First-principles data

Sr2CaZn9 (C2/m), neutral Zn vacancy (site 1 of 3), 36-atom cell, from the pure elements by PET-OMat-S (machine-learned potential) => formation energy 0.7 eV
MgCuIn$_{4}$ intermetallic (I4/mcm, no. 140), neutral Vac$_\text{Cu}$, 24-atom cell, chemical potentials of the pure elements by mBEEF (remark: doubtful: it includes the strain energy of another functional's geometry) => formation energy 0.6 eV
Li3Tl2Br5 (C2/m), neutral Br vacancy (site 1 of 3), 30-atom cell, from the pure elements by DFT (r2SCAN) => formation energy 3.9 eV
Ru$_{2}$Rh$_{9}$Pt intermetallic (P4/mmm, no. 123), neutral Vac$_\text{Rh}$ (site 1 of 4), 48-atom cell, chemical potentials of the pure elements by PET-OMat-S (machine-learned potential) => formation energy 1.7 eV
Pd$_{7}$InBi$_{2}$Te$_{2}$ (palladium indium bismuth telluride) (I4/mmm, no. 139), neutral Vac$_\text{Pd}$ (10-fold site), 24-atom cell, chemical potentials of the pure elements by hybrid DFT (HSE06) (remark: doubtful: it includes the strain energy of another functional's geometry) => formation energy 1.4 eV
Ba$_{2}$Cl$_{2}$O$_{2}$Zn (C2/m, no. 12), neutral Vac$_\text{O}$, 28-atom cell, chemical potentials of the pure elements by DFT (r2SCAN) => formation energy 4.6 eV
GeSiCSn (Pm), neutral Sn vacancy (site 1 of 2), 32-atom cell, from the pure elements by DFT (PBEsol) => formation energy 0.0 eV
As$_{3}$In$_{5}$Sb$_{2}$ (C2/m, no. 12), neutral Vac$_\text{Sb}$, 30-atom cell, chemical potentials of the pure elements by DFT (PBEsol) => formation energy 0.2 eV